DFT results

Crystal & Space group & Theory & Computed band gap [eV] \\
\hline
HgMg$_{2}$S$_{2}$Se & P3m1, trigonal & HSE06 & 2.04 \\